Compound; Space group; System; Functional; Remark; Highest zone-center phonon frequency [cm-1]
Li6YLuAs4; C2/m; +2% biaxial strain in the (100) plane; DFT (r2SCAN); without LO-TO splitting; 445
MgLaPt2P2; P-3m1; on the lattice of MgLaNi2P2; PET-OMat-S (machine-learned potential); without LO-TO splitting; 374
rhombohedral Ga5P3Sb2; R3m, no. 160; uniaxial strain ∥ [11-20]: +0.8%; DFT (r2SCAN); without LO-TO splitting; 364
cubic Ba2SrWO6; Fm-3m, no. 225; -; DFT (PBEsol); without LO-TO splitting; 844
tetragonal silver lanthanum double molybdate (LaAgMo2O8); I-4, no. 82; -; DFT (r2SCAN); without LO-TO splitting; 893
orthorhombic Ag2In; Cmcm, no. 63; (001) in-plane biaxial strain of +1.5%; hybrid DFT (HSE06); without LO-TO splitting; 154
tetragonal MgRh2Si; P4/mmm, no. 123; -; MACE-MPA-0 (machine-learned potential); without LO-TO splitting; 358
orthorhombic TaSi2CGe2; Imm2, no. 44; -; PET-MAD-S 1.6 (machine-learned potential); without LO-TO splitting; 763